| Compound | Theory | Energy relative to the initial configuration [eV] |
|---|---|---|
| Si: silicon with 2 Si removed, in charge state +1, structure 17d414 | PBEsol | -1.22 |